First-principles data

crystal; system; method; remark; result
amorphous HfO2 with 6.7 F per nm²; reaction MoOCl4 → MoOCl3* + Cl* (with one of the surface's O pulled off it and onto the Mo in the product's settled form), 1.19 nm² cell; HSE06-D3(BJ)//r2SCAN+rVV10; "r2SCAN+rVV10 missed its lab check on barriers; a lower path may exist; an unconfirmed saddle; one patch of a glass that a learned potential made; the slab has a lower form"; "reaction barrier from the adsorbed state 0.98 eV; apparent activation energy relative to the separated reactants -0.80 eV"
bare amorphous Al2O3; reaction Ru(PhEt)(Et-chd) → Ru(PhEt)* + Et-chd (Ru(PhEt)(Et-chd) = (1-ethyl-1,4-cyclohexadiene)(ethylbenzene)ruthenium), 1.11 nm² cell; ωB97M-V//r2SCAN+rVV10; "r2SCAN+rVV10 missed its lab check on barriers; a higher saddle may lie on the way; a lower path may exist; crowded by its periodic images; includes a rearrangement of the surface; one patch of a glass that a learned potential made; the saddle may be that of another motion"; reaction barrier from the adsorbed state 1.90 eV
amorphous WO3 with 4.1 OH/nm² (native-oxide model for W) after O-H* + MoOCl4 → O-MoOCl3* + HCl; reaction MoOCl3* + H2 → MoHOCl2* + HCl, slab cell with a surface area of 1.46 nm²; HSE06-D3(BJ)//r2SCAN+rVV10; "not checked against measurements; one patch of a glass that a learned potential made; the precursor's own reaction is doubtful; the reference surface relaxed to a lower form"; "reaction barrier from the adsorbed state 1.34 eV; apparent activation energy relative to the separated reactants 1.21 eV; reaction energy from the separated reactants to the adsorbed products 0.52 eV; ΔE_rxn (separated reactants → separated products) 0.86 eV; byproduct desorption energy, E_des 0.35 eV"
TiN(111), with a full layer of O in the places of the next N, and H on one O in three; reaction O-H* + Hf(MeCp)2Me(OMe) → O-Hf(MeCp)2Me* + MeOH (Hf(MeCp)2Me(OMe) = methoxo(methyl)bis(methylcyclopentadienyl)hafnium), 1.62 nm² cell; optB88-vdW//r2SCAN+rVV10; "r2SCAN+rVV10 missed its lab check on barriers; the saddle may be that of another motion"; "reaction barrier from the adsorbed state 1.85 eV; apparent activation energy relative to the separated reactants 0.45 eV"